Compound  Space group  Functional  Result
IrFe  R-3m, rhombohedral  LDA  density 16.64 g/cm³; mean distance to the nearest neighbour 2.571 Å; lattice constant a 2.623 Å; lattice constant c 12.46 Å; mean distance from the Fe site to its 12 nearest neighbours 2.597 Å
NiCu2Al3  Fmm2, orthorhombic  r2SCAN  density 5.522 g/cm³; mean distance to the nearest neighbour 2.394 Å; lattice constant a 4.636 Å; lattice constant b 8.224 Å; lattice constant c 8.415 Å; mean distance from the Ni site to its 13 nearest neighbours 2.765 Å
YAl2N3  Cmcm, orthorhombic  PBE  density 4.640 g/cm³; mean distance to the nearest neighbour 1.996 Å; lattice constant a 4.595 Å; lattice constant b 12.58 Å; lattice constant c 4.579 Å; mean distance from the Al site to its 6 nearest neighbours 2.200 Å
Cu2RhCoAl4  P4/mmm, tetragonal  PBE  density 6.374 g/cm³; mean distance to the nearest neighbour 2.537 Å; lattice constant a 5.905 Å; lattice constant c 2.965 Å; mean distance from the Cu site to its 8 nearest neighbours 2.561 Å